Computed values

Interstitial Co in zinc-blende GaAs (F-43m) (charge +1, 2 unpaired electrons, no free-carrier scattering, 1e20 defects/cm³) was studied in r2SCAN + T-matrix and Boltzmann transport (remark: this method missed its lab check on dopants that give free carriers; the defect's scattering is probably a little low; leaves out scattering by the defect's spin or reorientation), where its relative decrease in lattice thermal conductivity κ_L at 300 K equals 27 % and its additional thermal resistivity at 300 K equals 8.6 m K/kW.

Cr on Al's site in alpha-Al2O3 (R-3c) (charge -1, 4 unpaired electrons, no free-carrier scattering, 1e20 defects/cm³, averaged over directions) was studied in PBEsol (partly with r2SCAN force constants) + T-matrix and Boltzmann transport (remark: the same calculation in r2SCAN missed its lab check on dopants that give free carriers; the defect's scattering is probably a little low; leaves out scattering by the defect's spin or reorientation; sensitive to a small gap between the defect's levels), where its relative decrease in lattice thermal conductivity κ_L at 300 K equals 20 % and its additional thermal resistivity at 300 K equals 7.0 m K/kW.

Within PBEsol (partly with r2SCAN force constants) + T-matrix and Boltzmann transport, Ag on Ga's site in ZnInGaO4 (R3m) (ordered model, neutral, 1e20 defects/cm³, averaged over directions) (remark: the same calculation in r2SCAN missed its lab check; the real, disordered material conducts heat much less well; probably a little high, from the phonon mesh) is found to have a relative decrease in lattice thermal conductivity κ_L at 300 K of 19 % and an additional thermal resistivity at 300 K of 10 m K/kW.

The Hᵢ defect in zinc-blende ZnSe (charge +1, no free-carrier scattering, 1e20 defects/cm³) was studied in PBEsol (partly with r2SCAN force constants) + T-matrix and Boltzmann transport (remark: the same calculation in r2SCAN missed its lab check on dopants that give free carriers; the defect's scattering is probably a little low; rough, as an atom is too loosely held to be harmonic), where its relative decrease in lattice thermal conductivity κ_L at 300 K equals 46 % and its additional thermal resistivity at 300 K equals 47 m K/kW.

Within HSE06 (partly with r2SCAN force constants) + T-matrix and Boltzmann transport, the K_C defect in 4H-SiC (P6₃mc, No. 186) (4H polytype, hexagonal (h) C site, charge +1, 2 unpaired electrons, no free-carrier scattering, 1e20 defects/cm³, averaged over directions) (remark: the same calculation in r2SCAN missed its lab check on dopants that give free carriers; the defect's scattering is probably a little low; leaves out scattering by the defect's spin or reorientation; from a small supercell, whose images affect the defect strongly) is found to have a relative decrease in lattice thermal conductivity κ_L at 300 K of 62 % and an additional thermal resistivity at 300 K of 3.4 m K/kW.

Within r2SCAN + T-matrix and Boltzmann transport, the Ru_In defect in cubic In₂O₃ (S6-symmetric In site, charge +2, 3 unpaired electrons, no free-carrier scattering, 1e20 defects/cm³) (remark: this method missed its lab check on dopants that give free carriers; the defect's scattering is probably a little low; leaves out scattering by the defect's spin or reorientation; the change in the bonds probably reaches beyond the atoms calculated) is found to have a relative decrease in lattice thermal conductivity κ_L at 300 K of 7.7 % and an additional thermal resistivity at 300 K of 6.3 m K/kW.

The C_O defect in rutile GeO₂ (P4₂/mnm, No. 136) (charge -1, 1 unpaired electron, no free-carrier scattering, 1e20 defects/cm³, averaged over directions) was studied in HSE06 (partly with r2SCAN force constants) + T-matrix and Boltzmann transport (remark: the same calculation in r2SCAN missed its lab check on dopants that give free carriers; the defect's scattering is probably a little low; leaves out scattering by the defect's spin or reorientation), where its relative decrease in lattice thermal conductivity κ_L at 300 K equals 8.1 % and its additional thermal resistivity at 300 K equals 1.7 m K/kW.

The Zn_Ga defect in alpha-Ga₂O₃ (R3̄c, No. 167) (charge +1, 2 unpaired electrons, no free-carrier scattering, 1e20 defects/cm³, averaged over directions) was studied in r2SCAN + T-matrix and Boltzmann transport (remark: this method missed its lab check on dopants that give free carriers; the defect's scattering is probably a little low; leaves out scattering by the defect's spin or reorientation; the change in the bonds probably reaches beyond the atoms calculated; sensitive to a small gap between the defect's levels), where its relative decrease in lattice thermal conductivity κ_L at 300 K equals 7.0 % and its additional thermal resistivity at 300 K equals 4.6 m K/kW.

Within r2SCAN + T-matrix and Boltzmann transport, interstitial N in zinc-blende InP (F-43m) (neutral, 1 unpaired electron, 1e20 defects/cm³) (remark: this method missed its lab check; leaves out scattering by the defect's spin or reorientation; rough, as an atom is too loosely held to be harmonic) is found to have a relative decrease in lattice thermal conductivity κ_L at 300 K of 62 % and an additional thermal resistivity at 300 K of 26 m K/kW.

Within PBEsol (partly with r2SCAN force constants) + T-matrix and Boltzmann transport, Ti on In's site in wurtzite InN (P63mc) (charge +1, no free-carrier scattering, 1e20 defects/cm³, averaged over directions) (remark: the same calculation in r2SCAN missed its lab check on dopants that give free carriers; the defect's scattering is probably a little low; from a small supercell, whose images affect the defect strongly; the host's gap nearly or wholly closes in this functional) is found to have a relative decrease in lattice thermal conductivity κ_L at 300 K of 42 % and an additional thermal resistivity at 300 K of 6.5 m K/kW.

The Tiᵢ defect in wurtzite AlN (charge +2, 2 unpaired electrons, no free-carrier scattering, 1e20 defects/cm³, averaged over directions) was studied in HSE06 (partly with r2SCAN force constants) + T-matrix and Boltzmann transport (remark: the same calculation in r2SCAN missed its lab check on dopants that give free carriers; the defect's scattering is probably a little low; leaves out scattering by the defect's spin or reorientation), where its relative decrease in lattice thermal conductivity κ_L at 300 K equals 56 % and its additional thermal resistivity at 300 K equals 3.8 m K/kW.

Within r2SCAN + T-matrix and Boltzmann transport, the P_Al defect in cubic AlSb (charge +1, 1 unpaired electron, no free-carrier scattering, 1e20 defects/cm³) (remark: this method missed its lab check on dopants that give free carriers; the defect's scattering is probably a little low; leaves out scattering by the defect's spin or reorientation) is found to have a relative decrease in lattice thermal conductivity κ_L at 300 K of 60 % and an additional thermal resistivity at 300 K of 24 m K/kW.